1. initially bare TiN(100), then modified (N replaced by 2 O: 8.4 per nm²), recoil ejection of Ti from the surface, kick along the outward normal to the Ti atom, which has 4 Ti-O bonds to the surface and lies 0.61 Å below the highest atom, 0.71 nm² cell at 0 K, one trajectory after a recoil of 15.6 eV: r2SCAN molecular dynamics restoring force on Ti at 6.96 fs 4.34 eV/Å, restoring force on Ti at 14.36 fs 2.73 eV/Å, restoring force on Ti at 20.84 fs 4.38 eV/Å, restoring force on Ti at 29.42 fs 5.43 eV/Å, restoring force on Ti at 39.54 fs 4.30 eV/Å, restoring force on Ti at 49.66 fs 2.87 eV/Å